At the r2SCAN+rVV10 level, ordered In0.875Ga0.125P (F-43m) (face: (1 0 0), rich: In) shows a γ_(100) (most stable termination, In-rich limit) of 0.85 J/m^2.